formula & case & method & remark & result \\
\hline
low-density amorphous InGaZnO$_{4}$ (5.24 g/cm³) & O atom (bonded to 3 In; to 3 In and 1 Zn without the defect; 1.99 Å from the defect) at interstitial H (charge -1; as a hydroxyl; nearest metals Zn at 2.5 Å, Ga at 2.5 Å, In at 2.6 Å, In at 2.7 Å and Zn at 3.0 Å) & r2SCAN & not checked against measurements; a learned potential made the glass; metals trap two of the electrons, and in HSE06 such forms are almost never as stable as charge +1; includes a lasting rearrangement of the glass; without the cell's charged background, about 0.2 eV higher per unit of positive charge; with the core hole its sign may differ & O 1s binding energy shift in the initial-state approximation, relative to the O mean in the pristine film -0.41 eV; O 1s binding energy shift in the initial-state approximation, relative to the same atom without the defect -0.22 eV \\
substitutional N at the O site in a-InGaZnO with In:Ga:Zn = 1:4:1 & O site, first coordination shell in the undefected structure: 3 Ga at 1.88, 1.89, 2.00 Å & r2SCAN & a learned potential made the glass; not checked against measurements, and a related check on crystals missed; one site in one model; may include the glass's own relaxation; includes a lasting rearrangement of the glass & (+/-) thermodynamic transition level above the valence band edge 0.63 eV \\
the gas-phase dissociative electron attachment e⁻ + Ta(NEt)I3 → Ta(NEt)I2⁻ + I & - & r2SCAN-D4//ωB97X-D3(BJ) & not checked against measurements; a ground state's spin is unsure & thermochemical threshold E$_{th}$(0 K) 1.97 eV \\
reaction Ru(Me-amd)* + O* → Ru* + CH3NC(CH3)(O)NCH3* on Ru(0001) & Me-amd: N,N'-dimethylacetamidinate & rev-vdW-DF2 & this method puts whole depositions too far uphill & reaction energy E$_{rxn}$, non-interacting separate adsorbates 1.02 eV \\
AlMe3 on F-terminated Si(100)-(2×1) with one F per dimer atom & molecular adsorbate, areal density 0.85 nm⁻² & r2SCAN+rVV10 & at best metastable, as a reacted form is lower in r2SCAN+rVV10 & surface distortion energy 0.18 eV; energy cost of distorting the adsorbate from its free geometry to its adsorbed geometry 0.07 eV; interaction energy of the deformed adsorbate and surface -0.88 eV; non-local dispersion part of the adsorption energy -0.38 eV \\
OH⁻-induced splitting of SiH(GeH$_{3}$)(SiH$_{3}$)-GeH$_{3}$ (SiGe model cluster) at its Si–Ge bond under aqueous conditions & 3 more waters included explicitly, 1 mol dm⁻³ etchant, proceeds directly with no adduct & ωB97M-V/SMD//B3LYP-D4 & this method missed its lab check; the change with temperature is unreliable; ωB97M-V's barriers for Ge and SiGe are far above those from measured etch rates & Gibbs free energy barrier at 80 °C (largest rise from the reactants or any preceding minimum) 76.6 kJ/mol; log10(k$_{Eyring}$/s⁻¹) per bond at 80 °C with 1 mol/L etchant 1.5 \\
amorphous In-Ga-Zn oxide (In:Ga:Zn = 3:1:1) & O atom (bonded to 2 In and 2 Zn at 1.90 to 2.38 Å), defect-free, quenched sample 1 & r2SCAN & such values missed their lab check; a learned potential made the glass & ¹⁷O QCC (C_Q) 2.37 MHz; EFG tensor asymmetry 0.51 \\
reaction Mo((CH3)3CN)2(N(CH3)2)2* → Mo((CH3)3CN)2(CH3NCH2)(N(CH3)2)* + H* on Mo(110) precovered with 4.6 NH per nm² & lateral cell area: 1.75 nm² & harmonic transition-state theory on optB88-vdW//rev-vdW-DF2 & the same calculation in rev-vdW-DF2 missed its lab check on clean surfaces' barriers; may be too fast, as any rise to the separated fragments isn't counted & lg(k$_{fwd}$/s⁻¹) at 200 °C 9.4; lg(k$_{fwd}$/s⁻¹) at 300 °C 10.1; lg(k$_{fwd}$/s⁻¹) at 400 °C 10.6; log10 of the reactive uptake coefficient at 300 °C, excluding site blocking by the layer 0.0 \\